r2SCAN gives CaMg6Cu6 (Immm) a bulk modulus of 69 GPa.

a fit to the RPA's screening (on r2SCAN's bands) gives CuAl3PN5 (P-421m) an inverse range of the screening of 1.42 Å⁻¹.

r2SCAN+rVV10 gives LiInZr₂S₆ (I4₁/amd) a net moment of 0.0 μB per atom.

r2SCAN predicts that B₇N₅ (C2/m) has a density of 2.05 g/cm³, an energy above competing phases of 237 meV/atom and a cohesive energy of 6.52 eV/atom.